Computed values

| formula | case | theory | remark | ΔE$_{seg}$ (reference: same defect in bulk RhAl, negative = segregation favored) [eV] |
|---|---|---|---|---|
| aluminum interstitial migrating along the Σ5 (310)[001] symmetric tilt boundary in a bicrystal of CsCl-type RhAl | - | DFT (r2SCAN) | not checked against measurements | -7.56 |
| diffusion of the Al vacancy along the coincidence interface of RhAl(110) with O-terminated α-quartz SiO2(0001) | matched at 10:6 surface cells, rotated by 0°, SiO2 strained by 0.9% and -1.1% | DFT (r2SCAN) | this method missed its lab check; an idealized interface; metastable, as the host can rebuild around the defect | 1.16 |